First-principles data

Calculations on the reaction [C11H19O2]* + Ru(EtCp)2 → EtCp* + [C11H19O2]Ru(EtCp)* (Ru(EtCp)2 = bis(ethylcyclopentadienyl)ruthenium) at a full inhibitor layer of 2,2,6,6-tetramethyl-3,5-heptanedione (enol) (bound by Hthd → C11H19O2* + ½ H2; 1.7 per nm²) on bare TiN(100) (1.78 nm² cell, gas at 10 Pa) with transition-state theory on optB88-vdW//r2SCAN+rVV10 (remark: not checked against measurements; from a constrained structure, not a true saddle; its electronic state is in doubt; the final products' energy is unknown; with estimated vibrations) yield a log10 of the net rate per site in s⁻¹, ignoring competing reactions (150 °C) of -64.5, a log10 of the net rate per site in s⁻¹, ignoring competing reactions (250 °C) of -52.3 and a log10 of the net rate per site in s⁻¹, ignoring competing reactions (350 °C) of -44.1.

Calculations on tricarbonyl(trimethylenemethane)ruthenium adsorbed on α-cristobalite SiO$_2$(101) with 4.9 Q³ silanols per nm² (in-plane cell area 1.63 nm²) with transition-state theory on HSE06-D3(BJ)//r2SCAN+rVV10 (remark: not checked against measurements) yield a Arrhenius activation energy of molecular desorption (250 °C) of 0.54 eV, a log10 of the rate constant of molecular desorption in s⁻¹ (150 °C) of 10.3, a log10 of the rate constant of molecular desorption in s⁻¹ (250 °C) of 11.5, a log10 of the rate constant of molecular desorption in s⁻¹ (350 °C) of 12.3 and a log10 of the rate constant of molecular desorption in s⁻¹ (450 °C) of 12.9.

Calculations on the reaction Al(iBu)3 → Al(iBu)2* + iBu* (Al(iBu)3 = triisobutylaluminium) at a full inhibitor layer of butanethiol (bound by BuSH → C4H9S* + ½ H2; 6.1 per nm²), less one molecule per cell, on clean tungsten (110) surface (in-plane cell area 1.48 nm²) with optB88-vdW//r2SCAN+rVV10 (remark: not checked against measurements; from a constrained structure, not a true saddle; the inhibitors move aside, over an unknown barrier; the reference layer relaxed to a lower form) yield a transition-state energy (relative to the separated reactants) of 5.94 eV, an activation barrier (from the adsorbed state) of 6.96 eV and a shift of the transition-state energy by the inhibitor (inhibited less uninhibited surface, each at its best site) of 8.50 eV.

With r2SCAN+rVV10, we obtain for the reaction O-H* + HfCp(NMe2)3 → O-Hf(NMe2)3* + CpH (HfCp(NMe2)3 = (cyclopentadienyl)tris(dimethylamido)hafnium) on wurtzite CoO(0001) with 5.7 bridging OH per nm² (a model of cobalt's native oxide) (1.40 nm² cell) (remark: this method missed its lab check on barriers; a higher saddle may lie on the way; a lower path may exist) a transition-state energy (relative to the separated reactants) of -0.84 eV.

Calculations on HfCl4 adsorbed on a full inhibitor layer of (dimethylamino)trimethylsilane (bound by SiMe3(NMe2) → SiC5H14N* + ½ H2; 2.0 per nm²) on bare Cu(100) (1.01 nm² cell) with transition-state theory on optB88-vdW//r2SCAN+rVV10 (remark: not checked against measurements; it binds more strongly between the inhibitors; rates may be too high at low temperature; with estimated vibrations) yield a log10 of the rate constant of molecular desorption in s⁻¹ (250 °C) of 7.7 and a log10 of the rate constant of molecular desorption in s⁻¹ (350 °C) of 9.1.

Calculations on the reaction Co(CO)3(NO) → Co(CO)3* + NO* on clean cobalt (0001) surface (in-plane cell area 0.84 nm²) with r2SCAN+rVV10 yield a Bader charge of the reacting N atom at the transition state of -0.33 e.

With r2SCAN+rVV10, we obtain for the reaction RuCp2 → Ru(C5H5)* + C5H5* (RuCp2 = bis(cyclopentadienyl)ruthenium) on Ru(0001), with a full layer of H in fcc hollows (1.01 nm² cell) (remark: this method missed its lab check on barriers; the saddle covers only part of the step; the saddle may be that of another motion) an activation barrier (from the adsorbed state) of 2.11 eV and a transition-state energy (relative to the separated reactants) of 1.48 eV.

Calculations on the reaction O-H* + Ru(EtCp)2 → O-Ru(EtCp)* + EtCpH (Ru(EtCp)2 = bis(ethylcyclopentadienyl)ruthenium) at a full inhibitor layer of aniline (bound by aniline + OH* → C6H6N* + H2O; 2.7 per nm²), less one molecule per cell, on OH-terminated a-MoO$_3$ (4.1 OH/nm²) as a model for molybdenum native oxide (in-plane cell area 1.46 nm²) with HSE06-D3(BJ)//r2SCAN+rVV10 (remark: not checked against measurements; an unconfirmed saddle; one patch of a glass that a learned potential made) yield a transition-state energy (relative to the separated reactants) of -0.34 eV, an activation barrier (from the adsorbed state) of 0.75 eV and a shift of the transition-state energy by the inhibitor (inhibited less uninhibited surface, each at its best site) of -0.19 eV.

With r2SCAN+rVV10, we obtain for bis(cyclopentadienyl)dimethylhafnium adsorbed on disordered RuO$_2$/Ru(0001) with 3.8 OH nm⁻², a stand-in for ruthenium's native oxide (in-plane cell area 1.57 nm²) (remark: not checked against measurements; a lower, reacted state exists; one patch of a glass that a learned potential made) a molecular adsorption energy (negative if bound) of -1.70 eV.

With r2SCAN+rVV10, we obtain for the reaction O-H* + Ru(EtCp)2 → O-Ru(EtCp)* + EtCpH (Ru(EtCp)2 = bis(ethylcyclopentadienyl)ruthenium) at a full inhibitor layer of butanethiol (bound by BuSH + OH* → C4H9S* + H2O; 5.8 per nm²) on hydroxylated hexagonal La$_2$O$_3$(0001) (10.0 OH/nm²) (in-plane cell area 1.20 nm²) (remark: not checked against measurements; crowded by its periodic images; from a constrained structure, not a true saddle; the slab has a lower form; the surface has many forms, and lower ones may exist) an activation barrier (from the adsorbed state) of 12.62 eV.

With r2SCAN+rVV10, we obtain for the reaction O-[C3H9Si]* + MoO2Cl2 → O-MoOCl2(O[C3H9Si])* at a full inhibitor layer of (dimethylamino)trimethylsilane (bound by SiMe3(NMe2) + H* → SiC3H9* + C2H7N; 2.8 per nm²), less one molecule per cell, on wurtzite ZnO(0001) surface hydroxylated with 5.6 OH/nm² at bridging sites (in-plane cell area 1.44 nm²) (remark: an unconfirmed saddle; other bonds change too; the polar slab has an unscreened field) a reacting Si-O distance at the transition state (shorter of two) of 1.87 Å, a reacting Si-O distance at the transition state (longer of two) of 2.06 Å and a reacting Mo-O distance at the transition state of 1.87 Å.

With transition-state theory on optB88-vdW//r2SCAN+rVV10, we obtain for MoCl5 adsorbed on a full inhibitor layer of butanal (bound by butanal → C4H7O* + ½ H2; 5.4 per nm²) on clean platinum (111) surface (in-plane cell area 1.67 nm²) (remark: not checked against measurements; the adsorbed precursor is ionized, so this holds only at about one per cell; the reference layer relaxed to a lower form; with estimated vibrations) a Arrhenius activation energy of molecular desorption (400 °C) of 0.87 eV, a log10 of the rate constant of molecular desorption in s⁻¹ (250 °C) of 8.4, a log10 of the rate constant of molecular desorption in s⁻¹ (400 °C) of 10.3 and a log10 of the rate constant of molecular desorption in s⁻¹ (550 °C) of 11.5.

Calculations on HfCl4 adsorbed on a full inhibitor layer of butanethiol (bound by BuSH → C4H9S* + H*; 3.6 per nm²), less one molecule per cell, on unpassivated (111)-oriented CoSi$_2$ with a terminal Si-Co-Si trilayer (in-plane cell area 1.10 nm²) with transition-state theory on rev-vdW-DF2//r2SCAN+rVV10 (remark: not checked against measurements; with estimated vibrations) yield a Arrhenius activation energy of molecular desorption (250 °C) of 0.46 eV, a log10 of the rate constant of molecular desorption in s⁻¹ (150 °C) of 11.0, a log10 of the rate constant of molecular desorption in s⁻¹ (250 °C) of 12.1 and a log10 of the rate constant of molecular desorption in s⁻¹ (350 °C) of 12.8.

With transition-state theory on r2SCAN+rVV10, we obtain for MoCl5 adsorbed on a full inhibitor layer of (dimethylamino)trimethylsilane (bound by SiMe3(NMe2) + H* → SiC3H9* + C2H7N; 3.4 per nm²), less one molecule per cell, on (2×1)-reconstructed Si(100) with each dimer capped by one OH and one H (OH groups all on the same side of the row) (1.18 nm² slab cell, gas phase at 10 Pa) (remark: not checked against measurements; an electron may have moved between the precursor and the surface; with estimated vibrations) a log10 of the equilibrium fractional coverage by the intact molecule, ignoring reactions (400 °C) of -4.7.

Calculations on MoOF4 adsorbed on a full inhibitor layer of bis(dimethylamino)dimethylsilane (bound by SiMe2(NMe2)2 + H* → SiC4H12N* + C2H7N; 1.8 per nm²), less one molecule per cell, on amorphous Al2O3 with 7.2 OH per nm² (1.11 nm² cell) with rev-vdW-DF2//r2SCAN+rVV10 (remark: not checked against measurements; includes a rearrangement of the surface; one patch of a glass that a learned potential made; the slab has a lower form) yield a molecular adsorption energy (negative if bound) of -1.33 eV.

With optB88-vdW//r2SCAN+rVV10, we obtain for the reaction Cl* + RuO4 → RuO4Cl* (bound by one of its O in the place of that Cl) on chlorinated monoclinic HfO2(-111), with 2.3 terminal Cl and 6.9 bridging Cl per nm² (1.31 nm² cell) (remark: not checked against measurements; includes the strain of a crowded layer) a reaction energy (from the separated reactants to the adsorbed products) of 0.50 eV.

Calculations on the reaction Ru(EtCp)* + H2 → RuH* + EtCpH on amorphous Si3N4 with 4.3 NH2 and 4.3 NH per nm², carrying the product of N-H* + Ru(EtCp)(NC4H4) → N-Ru(EtCp)* + pyrrole (1.16 nm² cell) with ωB97M-V//r2SCAN+rVV10 (remark: not checked against measurements; its edge-sharing tetrahedra may be unusually reactive; one patch of a glass that a learned potential made; the precursor's own reaction is doubtful; the slab has a lower form) yield a reaction energy (from the separated reactants to the adsorbed products) of 0.66 eV, a reaction energy (from the separated reactants to the separated products) of 3.00 eV, a reaction energy (from the separated reactants to the separated products, with the surface annealed) of 2.78 eV and a desorption energy of the gaseous product of 2.34 eV.

Calculations on the initial uptake of bis(tert-butylimido)bis(dimethylamido)molybdenum with no inhibitor on TiN(111) with a full O layer on the sites of the next N layer and one third of the O terminated by H, versus amorphous SiO$_2$ (4.1 OH/nm²) (at 10 Pa precursor) with transition-state theory on rev-vdW-DF2//r2SCAN+rVV10 (no better than guessing on published processes) (remark: this method missed its lab check on sticking probabilities; first steps on ideal surfaces, not a film's selectivity; one patch of a glass that a learned potential made; the slab has a lower form; this approach missed its lab check on selectivity; uptake on SiO2 may be too high; uptake on oxidised TiN may be too high) yield a log10 of the uptake rate on oxidised TiN over that on SiO2 (150 °C) of 0.0, a log10 of the uptake rate on oxidised TiN over that on SiO2 (250 °C) of 0.0 and a log10 of the uptake rate on oxidised TiN over that on SiO2 (350 °C) of 0.0.

With transition-state theory on rev-vdW-DF2//r2SCAN+rVV10, we obtain for the reaction HfCp2Cl2 → Hf(C5H5)2Cl* + Cl* (HfCp2Cl2 = dichlorobis(cyclopentadienyl)hafnium) on bare cubic TaN(100), distorted (1.54 nm² cell, gas at 10 Pa) (remark: this method missed its lab check on sticking probabilities; a structure isn't fully relaxed; its electronic state is in doubt; the ideal slab's distortion is peculiar to this cell; the product can fall back, so it assumes a further step that takes 1 s) a log10 of the net rate per site in s⁻¹, ignoring competing reactions (150 °C) of 2.5, a log10 of the net rate per site in s⁻¹, ignoring competing reactions (250 °C) of 2.1, a log10 of the net rate per site in s⁻¹, ignoring competing reactions (350 °C) of 1.7 and a log10 of the net rate per site in s⁻¹, ignoring competing reactions (450 °C) of 1.3.

Calculations on MoCl5 adsorbed on a-Si$_2$N$_2$O surface with 1.7 NH$_2$ nm⁻², 3.4 OH nm⁻² and 3.4 NH nm⁻² (1.18 nm² slab cell, gas phase at 10 Pa) with transition-state theory on r2SCAN+rVV10 (remark: not checked against measurements; includes a surface proton's move; one patch of a glass that a learned potential made; the slab has a lower form) yield a log10 of the equilibrium fractional coverage by the intact molecule, ignoring reactions (250 °C) of -1.3.

With transition-state theory on rev-vdW-DF2//r2SCAN+rVV10, we obtain for the reaction MoO2(acac)* + H2 → MoHO2* + Hacac on hydroxylated monoclinic ZrO2(-111), with 4.5 bridging OH per nm², carrying the product of O-H* + MoO2(acac)2 → O-MoO2(acac)* + Hacac (1.33 nm² cell, gas at 10 Pa) (remark: not checked against measurements) a log10 of the net rate per site in s⁻¹, ignoring competing reactions (150 °C) of -13.4, a log10 of the net rate per site in s⁻¹, ignoring competing reactions (250 °C) of -10.3, a log10 of the net rate per site in s⁻¹, ignoring competing reactions (350 °C) of -8.2 and a log10 of the net rate per site in s⁻¹, ignoring competing reactions (450 °C) of -6.7.

Calculations on H2 adsorbed on amorphous Ta$_2$O$_5$ with adsorbed O-MoO$_2$(acac)* (OH density 4.7 per nm²) from the reaction of MoO$_2$(acac)2 with O-H* that releases acetylacetone (in-plane cell area 1.27 nm²) with rev-vdW-DF2//r2SCAN+rVV10 (remark: not checked against measurements; one patch of a glass that a learned potential made; the precursor's own reaction is doubtful; the reference surface relaxed to a lower form; the slab has a lower form) yield a molecular adsorption energy (negative if bound) of -0.11 eV.

With transition-state theory on optB88-vdW//r2SCAN+rVV10, we obtain for the reaction C5H13O2Si* + H2 → C5H14O2Si + H* at a full inhibitor layer of trimethoxy(propyl)silane (bound by Si(nPr)(OMe)3 → SiC5H13O2* + CH2O* + ½ H2; 2.0 per nm²) on clean molybdenum (110) surface (1.54 nm² slab cell, gas phase at 10 Pa) (remark: r2SCAN+rVV10 missed its lab check on layers' densities and losses; a lower path may exist; an unconfirmed saddle; the loss may only thin the layer; the saddle may be that of another motion; with estimated vibrations) a log10 of the net rate per site in s⁻¹, ignoring competing reactions (150 °C) of -8.8, a log10 of the net rate per site in s⁻¹, ignoring competing reactions (250 °C) of -6.3, a log10 of the net rate per site in s⁻¹, ignoring competing reactions (350 °C) of -4.7 and a log10 of the net rate per site in s⁻¹, ignoring competing reactions (450 °C) of -3.4.

Calculations on the initial uptake of bis(acetylacetonato)dicarbonylruthenium with no inhibitor on bare Co(0001) surface relative to amorphous SiO$_2$ with 4.1 OH nm⁻² (at 10 Pa precursor) with transition-state theory on optB88-vdW//r2SCAN+rVV10 (no better than guessing on published processes) (remark: r2SCAN+rVV10 missed its lab check on sticking probabilities; first steps on ideal surfaces, not a film's selectivity; one patch of a glass that a learned potential made; the slab has a lower form; this approach missed its lab check on selectivity; uptake on Co(0001) may be too high; uptake on SiO2 is rough) yield a log10 of the uptake rate on Co(0001) over that on SiO2 (250 °C) of 9.8 and a log10 of the uptake rate on Co(0001) over that on SiO2 (350 °C) of 8.8.